DFT results

orthorhombic ZrPtSi2 (Pmn21, no. 31), +1.2% biaxial strain in the (010) plane by PBE => electronic DOS in a window of about ±0.2 eV centered on the Fermi energy 0.305 states/eV per atom, strain energy per atom 3.329 meV per atom, average in-plane stress (tensile positive) 2.681 GPa
orthorhombic Ag3CuIn8 (C222, no. 21), -4.5% biaxial strain in the (001) plane, other dimensions held by PBE => average in-plane stress (tensile positive) -8.325 GPa
monoclinic NaLi7O4 (Cm, no. 8), +0.5% biaxial strain in the (010) plane by PBEsol => electron effective mass m* 0.65 m₀
CoNi2Si6 (Immm) by GFN1-xTB (tight binding) => cell volume per atom 14.4 Å3/atom
monoclinic Fe9NiPtPd (Pm, no. 6) by MS2 (remark: doubtful: it includes the strain energy of another functional's geometry) => formation energy from the elements -0.01 eV/atom
BaSrCuO3 (Imm2) by PBE (remark: doubtful: it includes the strain energy of another functional's geometry) => formation energy from the elements -1.95 eV/atom
orthorhombic HfSi5C4Ge2 (Pmm2, no. 25), -1.6% biaxial strain in the (100) plane by GFN1-xTB (tight binding) => electronic DOS in a window of about ±0.4 eV centered on the Fermi energy 0.118 states/eV per atom
tetragonal SrPbTi2O6 (P4/mmm, no. 123) by r²SCAN => lattice parameter along the a axis 3.925 Å, c-axis length 7.858 Å, theoretical density 6.673 g/cm3, mean NN distance 2.121 Å, minimum first-shell distance around Sr 2.751 Å, longest Sr–neighbour distance in the first coordination sphere 2.776 Å